Simulation summary

Formula, Symmetry, System, Functional, Remark, Highest zone-center phonon frequency [cm-1]
AlB2N2P, I-4m2, -, PET-OMat-S (machine-learned potential), without LO-TO splitting, 912
AgGaSSe, R3m, -, r²SCAN+D3(BJ), without LO-TO splitting, 336
K2AgOBr, P4/mmm, on the lattice of K2NaOBr, DFT (r2SCAN), without LO-TO splitting, 334
VMoPt4, Pmmm, -, PET-MAD-S 1.6 (machine-learned potential), without LO-TO splitting, 229